Calculated properties

According to HSE06, Cs2CuSb (Cmcm) has a calculated direct band gap of 1.83 eV.

According to HSE06, CaMg3Zn2P4 (P-3m1) has a calculated direct band gap of 2.24 eV.

According to HSE06, Cs2KAuO2 (P42/mnm) has a calculated direct band gap of 2.82 eV.

At the HSE06 level, Ca5S4Br2 (P-3m1) shows a calculated direct band gap of 4.45 eV.

At the r2SCAN+rVV10 level, CdInCl3 (Pnma) shows a calculated direct band gap of 2.63 eV.

According to PBE0, RbKMgF4 (R3m) has a calculated direct band gap of 8.50 eV, a density of 2.64 g/cm^3 and an energy relative to competing phases of 179 meV per atom.

At the r2SCANh level, vanadium tetrafluoride (VF4) (P21/c) shows a calculated direct band gap of 3.08 eV and a density of 3.30 g/cm^3. As measured, it has a density of 3.15 g/cm³ (293 K, pyknometry).

According to HSE06, CsFeSe2 (I-4m2) has a calculated direct band gap of 1.99 eV.